At the r²SCAN level, tetragonal Al2Ru (I4/mmm, tetragonal) shows a formation energy of -0.8 eV/atom. According to r²SCAN, rhombohedral AlGeTe (R-3m, rhombohedral) has a formation energy of -0.4 eV/atom. At the r²SCAN level, rhombohedral BiCaO3 (R3, rhombohedral) shows a formation energy of -2.0 eV/atom. At the r²SCAN+U level, triclinic Au3O8V2 (P-1, triclinic) shows a formation energy of -1.2 eV/atom. At the r²SCAN+rVV10 level, LiZn2InS4 (I-42m) shows a formation energy of -1.0 eV/atom. At the r²SCAN+U level, monoclinic B2CaO4 (P21/c, monoclinic) shows a formation energy of -3.0 eV/atom. In the lab, B2CaO4 (Pbcn) shows a formation enthalpy of -2031 kJ/mol, or -3.0071 eV/atom (298 K). According to HSE06+D3, Sb8Te9 (R-3m) has a formation energy of -0.1 eV/atom. At the HSE06 level, tetragonal Ag2HgSe4Si (I-42m, tetragonal) shows a formation energy of -0.4 eV/atom. At the r²SCAN level, tetragonal AgKSn3 (I4mm, tetragonal) shows a formation energy of -0.2 eV/atom. At the r²SCAN+rVV10 level, CdZn2Se3 (Cc) shows a formation energy of -0.8 eV/atom. According to r²SCAN0, GaSiO3 (P-31m) has a formation energy of -2.5 eV/atom. According to r²SCAN, CrTi3S6 (R-3) has a formation energy of -1.5 eV/atom. According to r²SCAN, cubic Ca6HfO8 (Fm-3m, cubic) has a formation energy of -3.4 eV/atom. At the r²SCAN+rVV10 level, Na2ZnSiTe4 (I-42m) shows a formation energy of -0.6 eV/atom. At the r²SCAN level, SrHfP2 (R-3m) shows a formation energy of -1.4 eV/atom. At the r²SCAN+rVV10 level, tetragonal Fe2GeSi (P4/mmm, tetragonal) shows a formation energy of 0.0 eV/atom. At the r²SCAN level, Sc4ZnAl3 (Im-3m) shows a formation energy of -0.5 eV/atom. According to r²SCAN+rVV10, Li2ZnS2 (P3m1) has a formation energy of -1.3 eV/atom. At the r²SCAN level, orthorhombic BeCoZr (Pnma, orthorhombic) shows a formation energy of -0.3 eV/atom. According to optB86b-vdW, rhombohedral PdRh (R-3m, rhombohedral) has a formation energy of 0.0 eV/atom. At the r²SCAN level, orthorhombic Cd2N4SiSn (Pmn21, orthorhombic) shows a formation energy of -0.3 eV/atom. According to r²SCAN+rVV10, orthorhombic Ca3PbSe4 (Pmmm, orthorhombic) has a formation energy of -1.9 eV/atom. According to HSE06, orthorhombic Mg3MoN4 (Pmn21, orthorhombic) has a formation energy of -0.8 eV/atom. At the r²SCAN level, trigonal GeInSe3 (P-31m, trigonal) shows a formation energy of -0.5 eV/atom. At the r²SCAN level, tetragonal Hf2HgPd3 (P4mm, tetragonal) shows a formation energy of -0.7 eV/atom. According to r²SCAN, rutile O2Pd has a formation energy of -0.4 eV/atom. At the r²SCAN+rVV10 level, rhombohedral Ag3BO3 (R-3c, rhombohedral) shows a formation energy of -1.0 eV/atom. According to r²SCAN+rVV10, rhombohedral In3Se2Te2 (R-3m, rhombohedral) has a formation energy of -0.5 eV/atom. At the r²SCAN+rVV10 level, cubic H6Mg2Ru (Fm-3m, cubic) shows a formation energy of -0.4 eV/atom. According to vdW-DF-cx, rhombohedral PbSb2Te4 (R-3m, rhombohedral) has a formation energy of -0.2 eV/atom. At the r²SCAN+rVV10 level, hexagonal GaN3Sr3 (P63/m, hexagonal) shows a formation energy of -0.9 eV/atom. At the r²SCAN+rVV10 level, orthorhombic SbSnY2 (Cmcm, orthorhombic) shows a formation energy of -1.1 eV/atom.